| Formula | Symmetry | System | Method | Remark | Result | measured |
|---|---|---|---|---|---|---|
| Sc<sub>6</sub>N<sub>5</sub> (scandium nitride) | C2/m | - | Meep, on r2SCAN | - | dense L/S contrast of the mask 99.5 %; mask's best-focus shift between two pitches 7.2 nm | - |
| Cd<sub>3</sub>Zr<sub>2</sub>O<sub>7</sub> (cadmium zirconium oxide) | Cmc2<sub>1</sub> | - | Boltzmann equation in r2SCAN | - | Wigner coherence term as a fraction of the total lattice thermal conductivity at 300 K (r2SCAN, Boltzmann transport) 27.54 %; lattice thermal conductivity anisotropy κ<sub>max</sub>/κ<sub>min</sub> at 300 K (r2SCAN) 1.24; smallest principal value of the lattice thermal conductivity tensor at 300 K calculated with the r²SCAN functional 1.85 W/m-K; average frequency-normalised phonon broadening at 300 K at the r2SCAN level 3.8 %; average lattice thermal conductivity at 300 K from the Boltzmann transport equation with r2SCAN 2.12 W/m-K | - |
| LiZn<sub>3</sub>Se<sub>4</sub> (lithium zinc selenide) | I-42m | - | r2SCAN+rVV10 | - | density 4.82 g/cm3; E<sub>compound</sub> − E<sub>competing</sub> phases 112 meV atom⁻¹; atomization energy per atom 2.96 eV/atom; total DOS at the Fermi energy 0.45 per eV per atom | - |
| NiNaIO<sub>6</sub> | P312 | (11-22) surface, no spin | DFT (r2SCAN) | - | valence band maximum below the vacuum level 5.84 eV | - |
| La<sub>2</sub>HfO<sub>5</sub> (lanthanum hafnium oxide) | Pnma | - | hybrid DFT (HSE06) | - | calculated min. direct gap 5.63 eV; density 6.82 g/cm3; E<sub>compound</sub> − E<sub>competing</sub> phases 25 meV atom⁻¹ | - |
| Ba<sub>3</sub>Al<sub>3</sub>N<sub>5</sub> (barium aluminum nitride) | C2/c | - | DFT (r2SCAN) | - | modulus of elasticity in shear 32 GPa; Young's modulus E 85 GPa | - |
| chalcopyrite copper aluminium ditelluride | - | - | HSEsol | - | calculated min. direct gap 2.24 eV; density 5.35 g/cm3; E<sub>compound</sub> − E<sub>competing</sub> phases -70 meV atom⁻¹ | band gap = 2.06 eV (approximate), density = 5.5 g/cm³ (chalcopyrite) |
| silver tetracyanoborate | P-43m | - | AMSET (on r2SCAN's bands) | - | μ<sub>n</sub> (photodiode) 0.8 cm2/V·s; hole mobility in the photodiode 0.1 cm2/V·s | - |
| Rb<sub>5</sub>Sb<sub>2</sub>P<sub>2</sub> | C2/m | (20-1) surface | DFT (r2SCAN) | perhaps lowered by a distortion | surface energy γ 0.21 J/m² | - |
| CrMnSi<sub>2</sub> (chromium manganese silicide) | P2<sub>1</sub> | gap: HSE06 | Meep, on r2SCAN | - | mask's best-focus shift between two pitches 5.7 nm; dense L/S contrast of the mask 97.4 % | - |
| Fe<sub>3</sub>Pt<sub>4</sub>Ag intermetallic | P4/mmm | - | DFT (r2SCAN) | - | B<sub>0</sub> 199 GPa | - |
| Pb<sub>2</sub>CuP<sub>2</sub>O<sub>8</sub> | C2/m | - | r2SCAN+U | - | magnetization M 0.00 μB per atom | - |
| BaPd<sub>2</sub>In<sub>3</sub> intermetallic | P6/mmm | - | DFT (r2SCAN) | - | density 8.03 g/cm3; E<sub>compound</sub> − E<sub>competing</sub> phases 47 meV atom⁻¹; atomization energy per atom 3.51 eV/atom; total DOS at the Fermi energy 0.58 per eV per atom | - |
| Sr<sub>3</sub>CaTi<sub>4</sub>O<sub>12</sub> (strontium calcium titanium oxide) | C2 | - | r2SCAN+rVV10 | - | magnetization M 0.00 μB per atom | - |
| Hf2Ti3C4 | C2/m | - | DFT (r2SCAN) | - | B<sub>0</sub> 204 GPa | - |
| Fe5Co4 | I4/mmm | - | phonons alone in PBEsol, with the spins held in order, at 300 K | - | phonon-limited electron MFP at 300 K 58.8 nm; phonon-limited electrical resistivity at 300 K 2.64 μΩ-cm | - |
| LiMnVO<sub>4</sub> (lithium manganese vanadium oxide) | P4<sub>1</sub>22 | - | r2SCAN+U | - | ΔE<sub>f</sub> -2.37 eV/atom | - |
| MnIn2F6 | P-1 | - | r2SCAN+rVV10 with independent particles and HSE06's gap, at 589 nm | - | Δn at 589 nm (for hν < direct E<sub>g</sub>) 0.178; sub-direct-gap refractive index n(589 nm) 1.76 | - |
| Sn<sub>2</sub>Be<sub>2</sub>AsP<sub>3</sub> | C2 | (111) surface | r2SCAN+rVV10 | may be polar | surface energy γ 1.11 J/m² | - |
| NiAs-type titanium monoantimonide | - | - | DFT (r2SCAN) | - | second-highest principal plasma energy divided by the highest 0.60; flat-surface solar absorptance 52 %; light transmittance τ<sub>v</sub> of a layer of thickness 10 nm under daylight illumination 25 %; plasmonic quality factor −ε<sub>1</sub>/ε<sub>2</sub> at 633 nm 0.00; 633 nm reflectivity 46 %; reflectivity difference ΔR between polarisations at λ = 633 nm 5 points | - |
| Sr<sub>2</sub>PdPt<sub>2</sub> intermetallic | Immm | - | DFT (r2SCAN) | - | cell volume per atom 23.2 A^3/atom | - |
| SrPd<sub>3</sub>Ga<sub>2</sub> intermetallic | P6/mmm | - | DFT (r2SCAN) | - | modulus of elasticity in shear 53 GPa; Young's modulus E 137 GPa | - |
| quaternary Heusler AlCoFeTi | - | - | DFT (r2SCAN) | - | density 6.61 g/cm3; E<sub>compound</sub> − E<sub>competing</sub> phases -11 meV atom⁻¹; atomization energy per atom 4.88 eV/atom | - |
| BaY<sub>2</sub>S<sub>4</sub> (barium yttrium sulfide) | Pnma | - | DFT (r2SCAN) | - | aa component of the lattice thermal conductivity tensor at 300 K (BTE with r2SCAN force constants) 2.34 W/m-K; κ<sub>L</sub> along b at 300 K (r2SCAN, phonon BTE) 4.77 W/m-K; κ<sub>L</sub>,c(300 K) from DFT (r2SCAN) + phonon BTE 2.30 W/m-K; thermal-conductivity-weighted median phonon mean free path at 300 K from r2SCAN BTE calculations 40.5 nm; isotope-pure κ<sub>ph</sub> at T = 300 K, averaged over directions (BTE, r2SCAN) 3.16 W/m-K; four-phonon scattering rate of heat-carrying phonons normalized to their total rate at 300 K (Boltzmann equation, r2SCAN functional) 4.0 % | - |
| HfCo2Si2 | I4/mmm | - | DFT (r2SCAN) | - | imaginary part of the interband dielectric function averaged over 800–2500 nm 28.1; average C<sub>abs</sub>/V of a small sphere in water (λ = 700–1350 nm) 6.3 μm² per μm³; average C<sub>abs</sub>/V of a small sphere in water (λ = 400–700 nm) 16.9 μm² per μm³ | - |
| Rb<sub>2</sub>Zn<sub>5</sub>As<sub>4</sub> (rubidium zinc arsenide) | Cmcm | - | r2SCAN+rVV10 | - | ΔE<sub>f</sub> -0.44 eV/atom | - |
| HfZr<sub>4</sub>N (hafnium zirconium nitride) | C2/c | (71-1) surface | DFT (r2SCAN) | - | surface energy γ 2.03 J/m² | - |
| BaTi(PO4)2 | C2/c | - | DFT (r2SCAN) | - | density 3.73 g/cm3; E<sub>compound</sub> − E<sub>competing</sub> phases -33 meV atom⁻¹; atomization energy per atom 5.99 eV/atom | - |
| SnSiTe<sub>3</sub> | P2<sub>1</sub>/c | temperature: 300 | r2SCAN+rVV10 | - | κ<sub>L</sub>,c(300 K) from DFT (r2SCAN) + phonon BTE 0.63 W/m-K | - |
| Mn<sub>4</sub>Co<sub>3</sub> intermetallic | I4/mmm | - | DFT (r2SCAN) | - | B<sub>0</sub> 162 GPa | - |
| MgSn intermetallic | P4/mmm | (111) surface | DFT (r2SCAN) | - | E<sub>vac</sub> − E<sub>F</sub> 3.66 eV | - |
| potassium heptafluoroprotactinate(V) | C2/c | - | r2SCAN+rVV10 | - | modulus of elasticity in shear 16 GPa; Young's modulus E 44 GPa | - |